When PdTeI2 (space group P21/m) is calculated with DFT-LDA, the D(E) averaged from about 0.4 eV below to about 0.4 eV above EF is 0.224 states/eV per atom. When SrCaY2Au4Zn4 (space group C2/m) is calculated with HSEsol, the D(E) averaged from about 0.4 eV below to about 0.4 eV above EF is 0.516 states/eV per atom and the alloy formation enthalpy from the P-3m1 parent compounds SrYAu2Zn2 and CaYAu2Zn2 is 3.857 meV/atom. We ran r2SCAN meta-GGA on orthorhombic Co5Si (space group Amm2) and found that its D(E) averaged from about 0.4 eV below to about 0.4 eV above EF is 0.910 states/eV per atom, its spin polarization around the Fermi energy is -69.78 % and its largest atomic spin magnetic moment is 1.793 μ_B. We ran HSE06 hybrid DFT on orthorhombic Ag4Al3 (space group Immm) and found that its D(E) averaged from about 0.4 eV below to about 0.4 eV above EF is 0.228 states/eV per atom. When rhombohedral PdPt2Te3Se3 (space group R3) is calculated with vdW-DF3-opt2, the D(E) averaged from about 0.4 eV below to about 0.4 eV above EF is 0.407 states/eV per atom. We ran rev-vdW-DF2 on tetragonal ordered La3Zn2Al0.5In0.5 (space group I4/mmm) and found that its D(E) averaged from about 0.4 eV below to about 0.4 eV above EF is 0.960 states/eV per atom. We ran r2SCAN meta-GGA on orthorhombic W3Zn2CdIn6 (space group Fmmm) (cell parameters taken from W3Zn2CdAl6) and found that its D(E) averaged from about 0.4 eV below to about 0.4 eV above EF is 0.131 states/eV per atom. We ran r2SCAN meta-GGA on tetragonal Gd3ZrO (space group P-4m2) (under uniaxial strain of -1.5% in the [001] direction) (remark: doubtful: the cells may be in different spin or electronic states, so their differences needn't come from the stated change) and found that its D(E) averaged from about 0.4 eV below to about 0.4 eV above EF is 0.920 states/eV per atom, its largest atomic spin magnetic moment is 7.138 μ_B, its E(ε) − E(0) is 12.21 meV/atom and its σ_uniaxial (tensile > 0) is -0.661 GPa. When hexagonal iron telluride (space group P6_3/mmc) is calculated with r2SCAN meta-GGA, the D(E) averaged from about 0.4 eV below to about 0.4 eV above EF is 0.962 states/eV per atom, the spin polarization around the Fermi energy is -50.34 % and the largest atomic spin magnetic moment is 2.889 μ_B. As measured, FeTe (P4/nmm) has an ordered moment of 2 μB (for Fe, approximate, slightly off-stoichiometric). When tetragonal IrRhPt10 (space group I4/mmm) (+3% biaxial (001) strain at constant perpendicular cell length) is calculated with HSE06 hybrid DFT, the D(E) averaged from about 0.4 eV below to about 0.4 eV above EF is 1.171 states/eV per atom, the E(ε) − E(0) is 45.36 meV/atom and the direction-averaged in-plane stress σip (positive for tension) is 14.86 GPa. We ran r²SCAN+SOC on tetragonal ordered Ca4Sn0.5Ge0.5P (space group I4/mmm) (at a pressure of 2 GPa) and found that its D(E) averaged from about 0.4 eV below to about 0.4 eV above EF is 0.351 states/eV per atom. We ran r²SCAN+D3(BJ) on trigonal HfPt4Se9Te (space group P3m1) (+2.4% biaxial (0001) strain at constant perpendicular cell length) and found that its D(E) averaged from about 0.4 eV below to about 0.4 eV above EF is 0.221 states/eV per atom, its E(ε) − E(0) is 15.57 meV/atom and its direction-averaged in-plane stress σip (positive for tension) is 4.341 GPa. We ran rSCAN on tetragonal ordered Fe3Al0.5Ga0.5Si2 (space group I4/mmm) (under uniaxial strain of +3% in the [001] direction) and found that its D(E) averaged from about 0.4 eV below to about 0.4 eV above EF is 0.562 states/eV per atom. We ran HISS on monoclinic Sc2PdPtZn (space group Cm) and found that its D(E) averaged from about 0.4 eV below to about 0.4 eV above EF is 0.440 states/eV per atom and its alloy formation enthalpy from the Immm parent compounds Sc2Pd2Zn and Sc2Pt2Zn is -8.941 meV/atom. We ran OFR2 on trigonal ordered Ta0.5Nb0.5S1.75Se0.25 (space group P3m1) and found that its D(E) averaged from about 0.4 eV below to about 0.4 eV above EF is 0.513 states/eV per atom. When trigonal Ti3Nb3Al2C4 (space group P-3m1) is calculated with HSE06 hybrid DFT, the D(E) averaged from about 0.4 eV below to about 0.4 eV above EF is 0.243 states/eV per atom.